Computed values

Q: What does PBEsol on HSE06 geometries give for germanium at the silicon position (GeSi) in quartz (SiO2) (P3_221) (charge -1, spin 1/2, about C1 symmetry, nucleus: O with 2 Si at 1.60 to 1.63 Å, 3.29 Å from the atom with the most spin) (remark: a lower, rearranged state exists)?
A: The isotropic ¹⁷O hyperfine coupling a is -16.3 MHz, the axial ¹⁷O hyperfine coupling b (A∥ = a + 2b) is -0.98 MHz, the quadrupole coupling eQVzz/h of ¹⁷O is -5.39 MHz and the net spin on the atom (in its Voronoi cell) is 0.024 electrons.

Q: What does HSE06 on r²SCAN geometries give for the γ-line for a rigid shift of 1/6[11-2] on the (111) plane of C (Fd-3m) (glide set, ε⊥ = +3% (tension positive), work against the corresponding fixed normal stress included) (remark: not checked against measurements)?
A: The unstable stacking fault energy (relaxed only along the normal) is 5992 mJ/m² and the fault energy after the whole slip (relaxed only along the normal) is 140 mJ/m².

Task: estimate the optB88-vdW//r²SCAN+rVV10 result for the reaction [C4H9S]* + HfCp(NMe2)3 → NMe2* + [C4H9S]Hf(C5H5)(NMe2)2 (HfCp(NMe2)3 = (cyclopentadienyl)tris(dimethylamido)hafnium) at a full inhibitor layer of butanethiol (bound by BuSH + OH* → C4H9S* + H2O; 3.3 per nm²), less one molecule per cell, on amorphous HfO2 surface with an OH density of 6.7 nm⁻² (slab cell with a surface area of 1.19 nm²) (remark: not checked against measurements; in the adsorbed product the ligand only bridges to the surface; one patch of a glass that a learned potential made).
Answer: reaction energy (from the separated reactants to the adsorbed products) -0.51 eV

Q: What does HSE06 on r²SCAN geometries give for an O atom (bonded to 2 In and 2 Zn; 2.81 Å from the defect) at an O vacancy holding one H (charge -1; as H on metal; the missing O was bonded to 3 In and 1 Ga; nearest metals Ga at 1.5 Å, Zn at 1.9 Å, Ga at 2.2 Å, Zn at 3.2 Å and Ga at 3.3 Å) in InGaZnO4 (amorphous) (remark: such values missed their lab check; a learned potential made the glass; metals trap two of the electrons, and in HSE06 such forms are almost never as stable as charge +1)?
A: The quadrupole coupling C_Q of ¹⁷O is 4.01 MHz.

Task: estimate the transition-state theory on optB88-vdW//r²SCAN+rVV10 result for WCl5 adsorbed on bare TiN(100) slab (slab cell with a surface area of 1.16 nm²) (remark: not checked against measurements).
Answer: Arrhenius activation energy of molecular desorption (250 °C) 5.22 eV, log10 of the rate constant of molecular desorption in s⁻¹ (150 °C) -42.7, log10 of the rate constant of molecular desorption in s⁻¹ (250 °C) -30.8, log10 of the rate constant of molecular desorption in s⁻¹ (350 °C) -22.8 and log10 of the rate constant of molecular desorption in s⁻¹ (450 °C) -17.0

Q: What does r²SCAN give for magnesium on an osmium site at an I2-type (0001) stacking fault in Os (P6_3/mmc)?
A: The Bader charge of Mg (on the site nearest the fault plane) is 1.62 e, the distance from Mg to its nearest atom (on the site nearest the fault plane) is 2.765 Å, the Bader charge of Mg (far from the fault) is 1.62 e, the distance from Mg to its nearest atom (far from the fault) is 2.719 Å and the relaxation volume (far from the fault) is 1.7 Å³.

Task: estimate the TASK on r²SCAN+rVV10 geometries result for a wurtzite AlN(0001) capacitor with Ru(0001) electrodes under short-circuit boundary conditions (6 cation planes thick, hcp Ru strained to fit the film, abrupt single-domain model) (remark: the same calculation in HSE06 missed its lab check; the film is so thin that its interfaces distort its middle; sensitive to the k-mesh).
Answer: electron barrier (interface that the polarization points away from) 3.90 eV, electron barrier (interface that the polarization points toward) 4.02 eV, hole barrier (interface that the polarization points away from) 2.12 eV and hole barrier (interface that the polarization points toward) 1.99 eV

Q: What does r²SCAN give for an O atom (bonded to 1 In and 2 Ga at 1.87 to 2.26 Å) in amorphous In-Ga-Zn oxide (In:Ga:Zn = 1:1:2) (defect-free, quenched sample 1) (remark: such values missed their lab check; a learned potential made the glass)?
A: The quadrupole coupling C_Q of ¹⁷O is -4.00 MHz and the field-gradient asymmetry η is 0.71.